| crystal | system | theory | calculated smallest direct gap [eV] | lab value |
|---|---|---|---|---|
| B1 RbF(001) surface | thickness t = 17.2 Å | DFT (PBE) | 4.892 | bulk RbF (rock salt, Fm-3m): band gap = 10.3 eV (mostly low-temperature values) |